First-principles data

## HfNF in P2_1/c, temperature: 300
HSE06 hybrid DFT results
c-axis κ_l at T = 300 K obtained by solving the BTE at the HSE06 level: 6.34 W m-1 K-1

## AlZr4N2 in P6_3/mmc
r2SCAN meta-GGA results
remark: the magnetic order is undecided
max. atomic moment: 0.07 μB
μ_0M_s: 0.06 T
unsigned degree of spin polarisation at E_F: 30 %

## GaY4S3 in I4/mmm
r2SCAN meta-GGA results
G: 56 GPa
Young modulus: 137 GPa

## Nb2TiC3 in P-3m1, spin-orbit: if heavy
phonons alone in r2SCAN, at 300 K results
intrinsic (phonon-limited) resistivity ρ at 300 K: 22.07 μΩ-cm
electronic mean free path ℓ at T = 300 K from r²SCAN, with any spin–orbit coupling correction included: 4.3 nm

## Mg2ZnO3 in Immm
HSE06 hybrid DFT results
calculated smallest direct band-gap energy E_g,dir: 5.44 eV

## Ga3NiZr2 in R-3m
r2SCAN meta-GGA results
G: 86 GPa
Young modulus: 214 GPa

## GaS2 in P-1, temperature: 300, bands: hse06, doping: 19
Boltzmann transport with scattering in proportion to the density of states (r2SCAN's bands fitted to HSE06's, with spin-orbit coupling) results
S (n_e = 10¹⁹ cm⁻³, T = 300 K, τ⁻¹ ∝ DOS): -247 μV K⁻¹
thermoelectric power for 10¹⁹ holes/cm³ at 300 K in the DOS scattering model: 478 μV K⁻¹

## AsSeS in C2/m
HSE06 hybrid DFT results
calculated VBM–CBM gap: 0.7 eV

## Nb5In in Cmmm
r2SCAN meta-GGA results
calculated VBM–CBM gap: 0.0 eV

## Ti6CN2 in P4_2/mnm, (210) surface plane
r2SCAN meta-GGA results
work function φ: 3.9 eV

## Gd4Si3 in I-43d
r2SCAN meta-GGA results
G: 44 GPa
Young modulus: 109 GPa

## Al2ZnGeN4 in Pmn2_1
r2SCAN, for one domain at 0 K results
absolute c-axis piezoelectric strain coefficient d_33: 3.1 pC/N

## Y5Se4S in I4/mmm
r2SCAN meta-GGA results
polarization-dependent reflectance difference (633 nm): 13 points

## Cr8O21 in P-1
r2SCAN+U with independent particles and r2SCAN+U's gap, at long wavelengths results
static birefringence Δn (IPA): 0.099
long-wavelength refractive index (IPA): 2.43

## Be2Co3Tm in P6/mmm
r2SCAN meta-GGA results
G: 67 GPa
Young modulus: 173 GPa

## CdBaO2 in Pnma
r2SCANh results
remark: without LO-TO splitting
highest Γ-point phonon frequency: 497 cm⁻¹